crystal & case & functional & remark & result \\
\hline
Ga vacancy with added H near the interface of amorphous Al₂O₃ on amorphous InGaZnO₄ & within non-crystalline InGaZnO₄, 2.2 Å from interface no. 1 & HSE06 & one site in one model; the glass itself may hold the carrier; the passivant doesn't stay bonded at the defect; includes a wider rearrangement of the stack; an unsure charge correction; its depth differs with its charge; this method missed its lab check & E(0/-2) − EV, with EV of amorphous InGaZnO₄ 1.83 eV \\
oxygen vacancy near the a-SiO₂/a-InGaZnO₄ interface & at a depth of 1.5 Å in amorphous SiO₂ from interface 2, 2-fold coordinated by Si & HISS & one site in one model; one charge is only metastable; includes a wider rearrangement of the stack; not converged with the cell's size; the same calculation in HSE06 missed its lab check & E(+2/+1) − EV, with EV of amorphous InGaZnO₄ 5.52 eV \\